Calculated properties

r2SCAN ΔSCF on r2SCAN+rVV10 geometries gives a surface Hf atom (bonded to 6 O, and to N of the adsorbate; 1.1 Å below the adsorbate-free surface's top heavy atom) beside intact adsorbed aniline on clean m-HfO2(-111) (0.76 nm⁻² coverage) (remark: its lab check passed, but had no case like this; its calibration, in a metal, may not carry over; less sure for a transition metal in a compound) a Hf 4f7/2 core-level binding energy (CLBE, from the surface's pre-adsorption vacuum level, aligned to one measured peak) of 21.73 eV. PBEsol ΔSCF on r2SCAN+rVV10 geometries predicts that a Hf atom (in C6H18HfN3; bonded to 3 N, and to 2 O of the surface) of the adsorbed product of the step O-Hf(NEtMe)3* + NH3 → O-Hf(NH2)(NEtMe)2* + HNEtMe (earlier: Hf(NEtMe)4 binds at O-H and loses NEtMe as HNEtMe) on (101) face of alpha-cristobalite SiO2 carrying 4.9 hydroxyls per square nanometre as single silanols (0.61 nm⁻² coverage) (remark: its lab check passed, but had no case like this; its calibration, in a metal, may not carry over; the product may have lower forms; less sure for a transition metal in a compound) has a Hf 4f7/2 core-level binding energy (CLBE, from the surface's pre-adsorption vacuum level, aligned to one measured peak) of 20.73 eV. HSE06 ΔSCF on r2SCAN+rVV10 geometries gives a Hf atom (in C4H15HfN4; bonded to 3 N, and to 2 N of the surface) of the adsorbed product of the step N-Hf(NMe2)3* + N2H4 → N-Hf(NMe2)2(NHNH2)* + HNMe2 (earlier: Hf(NMe2)4 binds at N-H and loses NMe2 as HNMe2) on β-Si3N4(0001) (6.0 NH2/nm², 6.0 NH/nm²) (0.67 nm⁻² coverage) (remark: its lab check passed, but had no case like this; its calibration, in a metal, may not carry over; the product may have lower forms; less sure for a transition metal in a compound) a Hf 4f7/2 core-level binding energy (CLBE, from the surface's pre-adsorption vacuum level, aligned to one measured peak) of 19.04 eV.